At the HSE06 on r2SCAN+rVV10 geometries level, polar orthorhombic (Pca21) ZrO2 with Er on 6.25% of the cation sites and compensating vacancies on 1.56% of the O sites ((001) film at -2% biaxial strain, one quasi-random Zr30Er2O63 cell, uniform polarization reversal with the polar and spacer layers swapping roles) (remark: not checked against measurements) shows an energy barrier for polarization reversal of 34.9 meV per formula unit. According to binary-encounter-Bethe (BEB) theory on G0W0 levels//ωB97X-D3(BJ), gaseous MoCl2(NMe2) (name: dichloro(dimethylamido)molybdenum) (remark: not checked against measurements) has a total ionization cross section at an incident electron energy of 10 eV of 0.314 Å², a total ionization cross section at an incident electron energy of 12 eV of 1.21 Å², a total ionization cross section at an incident electron energy of 15 eV of 3.95 Å², a total ionization cross section at an incident electron energy of 20 eV of 8.74 Å², a total ionization cross section at an incident electron energy of 30 eV of 15.2 Å² and a total ionization cross section at an incident electron energy of 50 eV of 20.1 Å². At the ωB97M-V//ωB97X-D3(BJ) level, the gas-phase protolysis Ru(EtCp)(dmpd) + HCOOH → Ru(HCOO)(dmpd) + EtCpH (EtCpH: 1-ethylcyclopentadiene, dmpd: 2,4-dimethylpentadienyl) (remark: this method missed its lab check on transition metals' reaction enthalpies) shows a ΔH of reaction at 298 K of 153.7 kJ mol⁻¹, a Gibbs free energy change for the reaction at 100 °C and 1 bar of 141.6 kJ mol⁻¹, a Gibbs free energy change for the reaction at 200 °C and 1 bar of 138.5 kJ mol⁻¹, a Gibbs free energy change for the reaction at 300 °C and 1 bar of 135.3 kJ mol⁻¹ and a Gibbs free energy change for the reaction at 400 °C and 1 bar of 132.3 kJ mol⁻¹. At the PBEsol on rescaled r2SCAN geometries level, a freestanding 0.36-nm-thick (110)-oriented thin film of Al2Sc (Fd-3m) (conduction along [001] at 300 K, 3 layers of atoms, each face ending in aluminum) (remark: not checked against measurements) shows a conductance per unit width in the ballistic limit (Fermi energy shifted by -0.2 eV) of 3.06 G₀/nm, a conductance per unit width in the ballistic limit (Fermi energy shifted by -0.1 eV) of 3.36 G₀/nm, a conductance per unit width in the ballistic limit (Fermi energy shifted by +0.1 eV) of 3.08 G₀/nm and a conductance per unit width in the ballistic limit (Fermi energy shifted by +0.2 eV) of 2.90 G₀/nm. According to r2SCAN, an O atom (bonded to 3 In and 1 Ga; 3.25 Å from the defect) at an O vacancy (charge 0; the missing O was bonded to 2 In and 2 Ga; nearest metals Ga at 1.3 Å, In at 1.9 Å, In at 2.2 Å, Ga at 2.6 Å and Ga at 3.6 Å) in amorphous In-Ga-O with In:Ga = 1:1 (remark: not checked against measurements; a learned potential made the glass; with the core hole its sign may differ) has an initial-state O 1s core-level binding energy shift relative to the O average in the defect-free film of -0.08 eV and an initial-state O 1s core-level binding energy shift relative to the same atom in the defect-free structure of 0.04 eV. According to r2SCAN+rVV10, wurtzite GaN co-doped with Sr (25% of cation sites) and Ti (25% of cation sites) (cell and ions relaxed to zero stress, one Ga24Sr12Ti12N48 SQS cell, single ferroelectric domain) (remark: this method missed its lab check) has a d33 of 9.7 pm/V, a d31 of -3.9 pm/V, a d15 of -4.7 pm/V and a d33,f piezo coefficient of a clamped thin film (c-axis direction) of 5.88 pm/V. At the HSE06 level, the carbon–aluminum complex (CSi–AlSi) in 3C-CSi (F-43m) (3C polytype, charge 0, spin 1/2, about Cs symmetry, nucleus: C with 4 C at 1.59 to 1.69 Å, part of the defect, 1.59 Å from the atom with the most spin) shows a ¹³C Fermi contact term a of -18.4 MHz, a b(¹³C) (where A∥ = a + 2b) of 1.28 MHz, a local spin population from Voronoi analysis of -0.002 electrons, a s-projected spin magnetization within the atom's PAW sphere of -0.003 electrons and a p contribution to the site's PAW-sphere spin magnetisation of -0.006 electrons. At the unimolecular rate theory on ωB97M(2)//PBE0-D3(BJ) level, gaseous Ru(Me-amd)2(CO)2 (10 Pa in 100 Pa of N2, Me-amd: N,N'-dimethylacetamidinate) (remark: the same calculation in ωB97M-V missed its lab check on main-group rates) shows an upper-limit log10 k_tot (k_tot in s⁻¹), single-step unimolecular dissociation, all channels, 100 °C of -6.8, an upper-limit log10 k_tot (k_tot in s⁻¹), single-step unimolecular dissociation, all channels, 200 °C of -1.5, an upper-limit log10 k_tot (k_tot in s⁻¹), single-step unimolecular dissociation, all channels, 300 °C of 2.0 and an upper-limit log10 k_tot (k_tot in s⁻¹), single-step unimolecular dissociation, all channels, 400 °C of 4.4. At the r2SCAN+rVV10 level, a free-standing (100) film of 3 cation layers cut from polar orthorhombic (Pca21) ZrO2 (polar axis c, bare) (remark: not checked against measurements; it may have no barrier to the lower form; only metastable) shows a surface stress fxx (x along the 5.06 Å cell edge, tensile > 0) of -0.79 N/m, a surface stress ⊥ 5.06 Å cell edge (+ tensile, − compressive) of 0.10 N/m and an unsigned shear surface stress along the cell's 5.06 Å side of 3.66 N/m. At the PBEsol ΔSCF on HSE06 geometries level, a Si atom (bonded to 3 O at 1.64 to 1.65 Å and 1 Si at 2.63 Å; 1.3 Å from the defect's centre; 3.1 Å into the amorphous SiO2 from the interface) at an O vacancy (charge 0; 3.0 Å into the amorphous SiO2 from the interface) in a stack of SiO2 on Si0.5Ge0.5(001) strained to Si (remark: atoms' shifts narrowly missed their lab check; one small model of the interface; the alloy is an ordered stand-in; a final state kept from drawing electrons into an empty level; the frozen core made Si's shifts 12% too large in test molecules; includes this model's interface dipole) shows a Si 2p BE shift (reference: mean line position inside defect-free Si0.5Ge0.5) of 3.42 eV, a Si 2p core-level shift in the initial-state approximation, relative to the average for atoms inside the Si0.5Ge0.5 in the absence of the defect of 1.74 eV and a ΔEB(Si 2p), final-state component, referred to the average line inside the Si0.5Ge0.5 in the defect-free structure of 1.68 eV. At the RPBE level, GeTe (R3m) (polar rhombohedral structure, uniaxial tension along [10-11], other stresses relaxed) (remark: not checked against measurements; the functionals may not fail in the same way) shows a nominal tensile strain at the stress maximum of 8.8 %. According to r2SCAN-D4//ωB97X-D3(BJ), gaseous Cr(CO)4(NH3)⁺ (quartet, cation of: amminetetracarbonylchromium) (remark: a ground state's spin is unsure) has an electronic spin-state splitting E_doublet − E_quartet of -0.01 eV. According to r2SCAN+rVV10, the etch step (*Ge)(*GeF)2GeF + H(g) → (*GeF)2GeHF + *Ge• (H• breaking the Ge-Ge back bond) on Ge(110), with one F on each top Ge atom (1.36 nm² cell) has a ΔZPE of reaction (separated reactants → product) of 0.19 eV. At the PBEsol level, diffusion of the pair of substitutional Cl and a vacancy on Si sites along the (103)[010] symmetric tilt grain boundary in C11b MoSi2 (remark: not checked against measurements) shows a point-defect segregation energy from bulk MoSi2 (negative if exothermic) of -1.49 eV. According to r2SCAN, a Zn atom (bonded to 4 O; 3.21 Å from the defect) at interstitial H (charge -1; as a hydroxyl; nearest metals Zn at 2.5 Å, In at 2.8 Å, Zn at 2.9 Å, Zn at 3.1 Å and In at 3.1 Å) in amorphous In-Zn-O with In:Zn = 1:2 (remark: not checked against measurements; a learned potential made the glass; it may ionize in a larger cell; metals trap two of the electrons, and in HSE06 such forms are almost never as stable as charge +1; without the cell's charged background, about 0.2 eV higher per unit of positive charge; with the core hole its sign may differ) has an initial-state Zn 1s core-level binding energy shift relative to the Zn average in the defect-free film of 0.09 eV and an initial-state Zn 1s core-level binding energy shift relative to the same atom in the defect-free structure of -0.04 eV. According to PBEsol+SOC + Landauer transport, O at the symmetric Σ9 (114)[1-10] tilt GB in W (bcc) (interstitial site, solute coverage 4.69 atoms/nm²) (remark: the same calculation in r2SCAN missed its lab check on pure metals' clean boundaries; the solute changed the boundary's structure; the functionals differ widely on the added resistance; may not be converged) has a ΔRA relative to the clean boundary of -0.020 fΩ m², an area-normalized resistance of 1.58 fΩ m², an average probability of electron reflection of 56.0 % and a Landauer conductance per unit area of 0.3548 ×10¹⁵ S/m². At the PBE0-D3(BJ)/SMD//B3LYP-D4 with no outer waters and a literature proton hydration energy level, the ionization of [Ge(C3H2O4)2(H2O)2] in water to its conjugate base [Ge(C3H2O4)2(OH)(H2O)]⁻ and H⁺ (ligand, in any protonation state: malonate) (remark: the same calculation in ωB97M-V/SMD missed its lab check; the method's mean absolute error on like measurements is 4.1 log units) shows an ionisation constant pKa at 25 °C of -4.0. At the PBEsol on HSE06 geometries level, the yttrium–silicon complex (YLa–SiLa) in A-type La2O3 (charge 0, spin 1/2, about Cs symmetry, nucleus: La with 7 O at 2.37 to 2.75 Å, 7.0 Å from the atom with the most spin) (remark: this charge is never the stable one; the isotropic part lacks core polarization) shows a ¹³⁹La Fermi contact hyperfine coupling of 13.4 MHz and an axial component T of the ¹³⁹La A-tensor (A∥ = a_iso + 2T) of -0.33 MHz. According to harmonic transition-state theory on rev-vdW-DF2, the reaction CoCp(CO)2* → Co(cyclo[CCHCHCHCH])(CO)2* + H* on Co/Si-terminated CoSi(100) precovered with 5.1 CH3 per nm² (supercell area of 1.56 nm²) (remark: this method missed its lab check on clean surfaces' barriers; may be too fast, as any rise to the separated fragments isn't counted) has a 200 °C forward rate constant, log10(k/s⁻¹) of 11.9, a 300 °C forward rate constant, log10(k/s⁻¹) of 12.0, a 400 °C forward rate constant, log10(k/s⁻¹) of 12.1 and a log10(reaction probability per collision from the gas) at 300 °C, site blocking by the layer ignored of 0.0. At the ωB97M-V/SMD//B3LYP-D4 level, the transition state in the aqueous cleavage of the Ge-Si bond of Ge(SiH3)3-SiH3 (a cluster model of SiGe) by HF2⁻ with NH4⁺ (3 further explicit waters, etchant at 1 mol/L, its parts already together, direct path with no adduct; at this point: Ge-F forms, Si-F forms, Ge-Si breaks and H transfer) shows a Ge(central)–Si(leaving) Wiberg index of 0.17, an intrinsic atomic orbital (IAO) charge on the Ge center of 0.25 e, an IAO atomic charge on the departing Si atom of 0.00 e and a Wiberg index for the partially formed Ge-F bond of 0.43. According to ωB97M-V//r2SCAN+rVV10 with a CCSD(T) cluster correction, the etch step (*O)SiF3 + HF(g) + NH3(g) → *OH + NH3(g) + SiF4(g) (HF breaking the last Si-O back bond, with NH3 as the proton's relay; once the site has reacted with 1 HF) on amorphous SiO2 surface with an OH density of 4.1 nm⁻² (initial Si site coordination: 3 F at 1.56/1.57/1.57 Å + 1 O at 1.59 Å, A_cell = 1.45 nm²) (remark: not checked against measurements; a proton is already shared or passed in the adsorbed state; one patch of a glass that a learned potential made; one site of one small amorphous model; the surface is metastable, as it has a lower form) has a total adsorption energy of both molecules before reaction, negative if bound of -1.38 eV. At the r2SCAN level, N on O's site in θ-Al2O3 (C2/m) (on the O site with 4 Al neighbours at a mean 1.93 Å, net spin 1 μB at charge 0 and 0 μB at charge -1, in a metastable form at charge 0) (remark: this method missed its lab check) shows a (0/-1) acceptor level above the valence band of 1.16 eV and a (0/-1) acceptor level below the conduction band of 4.41 eV. According to TASK on r2SCAN+rVV10 geometries, the TiN/o-Hf0.5Zr0.5O2/TiN stack in short circuit ((001)-oriented Pca2_1 film, Ti-terminated (111) electrodes) (8 cation planes thick, ordered alloy, rock-salt TiN strained to fit the film, abrupt single-domain model, polarization counted from cubic fluorite, with Hf in place of all the outermost cations at its top interface) (remark: not checked against measurements; such voltages were far off in lab checks, mostly with the wrong sign) has a built-in bias from the top-minus-bottom electron barrier difference at zero electric displacement of 0.30 V. At the PBEsol level, a random distribution of Cu on the Al sublattice of Al3Sc (Pm-3m) (Al-site fraction 8%, overall site fraction 5.8/100) shows a volumetric mass density of 3.35 g/cm3 and a ΔV/V0 vs. the defect-free crystal with equal site count (uncertainty ≥ 0.5 percentage points) of -1.6 %. At the ωB97X-D3(BJ) level, the TS of the silylation In(CH3)3(g) + Si2Cl6(g) → In(SiCl3)(CH3)2(g) + SiCl3CH3(g) (singlet pathway, elementary step 1 of 2) shows an In-C internuclear distance for the bond broken in going from reactants to products of 2.27 Å, an In–C Mayer BO (bond cleaved in the reaction) of 0.65, a length of the Si-Si bond cleaved in the reaction of 2.34 Å, a Mayer index for the Si–Si bond that undergoes scission of 0.90, a r(In–Si) for the bond made in the reaction of 3.52 Å and a Mayer bond order of the In–Si bond formed in the reaction of 0.00. According to DD-PBE0 on HSE06 geometries, the sulfur–platinum complex (SSi–PtSi) in c-Si (charge 0, spin 1, about C3v symmetry, nucleus: Pt with 3 Si at 2.32 to 2.33 Å and 1 S at 2.42 Å, part of the defect and with the most spin) (remark: transition-metal guests' couplings missed their lab check; the ground state is unsure; sensitive to the k-mesh; rough, as it's sensitive to the k-mesh; the orbital term is left out, and may be large) has an axial hyperfine parameter b for platinum-195 (defined by A∥ = a + 2b) of -127 MHz. According to r2SCAN ΔSCF on r2SCAN+rVV10 geometries, a Cl atom (in ClMoO2; bonded to Mo) of the adsorbed product of the step C-H* + MoO2Cl2 → C-MoO2Cl* + HCl on diamond (111) capped by a monolayer of H, one on each top C (surface concentration Γ = 1.14 nm⁻²) (remark: not checked against measurements; the product may have lower forms) has a Cl 2p3/2 binding-energy shift excluding final-state relaxation, relative to Cl bound to Mo in gaseous MoO2Cl2 of -1.45 eV. According to r2SCAN+rVV10//rev-vdW-DF2, the reaction CH3OH* → CH3O* + H* on Ir(211) precovered with 12.8 F per nm² (1.09 nm² cell) (remark: not checked against measurements; the layer rearranges into a higher form than its reference, and a lower one may exist) has an energy change of the surface reaction, each species adsorbed on its own of 0.68 eV. At the HSE06 level, N_Si near the interface of SiO2 with the polar (0001) and (000-1) faces of 4H-SiC (in 4H-SiC, 0.6 Å from C-face SiO2/4H-SiC(000-1) interface 2, site coordinated by 4 C) (remark: one site in one model; shallow levels aren't counted; includes a wider rearrangement of the stack) shows a most stable defect charge state at the valence-band edge of 4H-SiC of 1 e and a q(EF = EC), 4H-SiC of -1 e. At the ωB97M-V/C-PCM//B3LYP-D4 level, the aqueous oxidation of the Ge-Ge bond of GeH2(OH)-GeH3 (a cluster model of germanium) by H2SO5 (3 further explicit waters, etchant at 1 mol/L, its parts already together, multistep oxidation) (remark: this method missed its lab check; B3LYP-D4 and ωB97M-V disagree, so the saddle may be misplaced; probably too high, as this functional overestimates saddles with a long O-O bond; ωB97M-V's barriers for Ge and SiGe are far above those from measured etch rates) shows a Gibbs energy of activation at 25 °C taken as the largest increase from the reactants or any preceding minimum of 131.2 kJ mol⁻¹ and a base-10 logarithm of the per-bond Eyring rate in s⁻¹ at 25 °C and a pre-associated etchant concentration of 1 mol L⁻¹ of -10.2. At the HSE06-D3(BJ) on r2SCAN+rVV10 geometries level, a bilayer of GaSe-type Ga2SSe (S-Ga-Ga-Se from the bottom) on GaSe-type Ga2SSe (Se-Ga-Ga-S from the bottom) in AbbA AbbA stacking (stacking notation starts at the bottom, capitals mark anions) (remark: not checked against measurements; sensitive to the layer spacing, which this method didn't relax) shows an energy difference ΔE from the AbbA BccB stacking order of 99.34 meV per unit cell. At the LAK on r2SCAN geometries level, an O atom (neighbours Zn at 1.95 Å (which has 3 O), Zn at 1.96 Å (4 O), Zn at 1.98 Å (5 O), Zn at 1.99 Å (4 O); 2.65 Å from the defect) at an O vacancy (charge 0; the missing O was bonded to 1 Ga and 3 Zn; nearest metals Zn at 1.4 Å, Ga at 1.7 Å, Zn at 1.9 Å, Zn at 2.4 Å and Zn at 3.4 Å) in amorphous Ga-Zn-O with Ga:Zn = 1:2 (remark: such values missed their lab check; a learned potential made the glass) shows a ¹⁷O quadrupolar coupling constant C_Q of -2.36 MHz and an EFG asymmetry parameter η of 0.30.